Simulation summary

Cs2ThI2Br4 [I4/mmm] / PET-OMat-S (machine-learned potential) (remark: doubtful: the cell and its end members may not have kept one structure) / formation energy referenced to the Fm-3m phases of Cs2ThI6 and Cs2ThBr6 0.894 meV/atom